Calculated properties

crystal & symmetry & theory & calculated E_gap [eV] \\
\hline
CuTh2N3 & Immm, no. 71 & r2SCAN & 0.00 \\
Ca7Mn16BeAs16 & Pm, no. 6 & r2SCAN & 0.06 \\
LiCaMgInTe4 & I-4, no. 82 & HSE06 & 2.70 \\
GaGe2Bi & I-42d & HSE06 & 0.00 \\